Calculations on an atomically thin sheet of ZrSnSe4 (-1% uniaxial strain along the shortest lattice vector) with WC yield a density of states within about 0.2 eV of the Fermi level of 0.191 states/eV per atom.